DFT results

* Hf4Mn2Fe3Co3 in C2/m: PBEsol Poisson's ratio (Hill average) 0.302, longitudinal speed of sound in a polycrystal 4.750 km/s, transverse speed of sound in a polycrystal 2.528 km/s, elastic Debye temperature 354.6 K
* Au3AsSeS2 in Cm, No. 8: PET-OMat-S (machine-learned potential) (remark: doubtful: it includes the strain energy of another functional's geometry) formation energy 0.02 eV/atom
* HfTiPt2Cu2In2 in I-4: r²SCAN formation energy -0.50 eV/atom
* HgSnBi2 in P4/mmm, No. 123: PET-OMat-S (machine-learned potential) lowest optical phonon at the zone centre (negative if imaginary) 33.69 cm⁻¹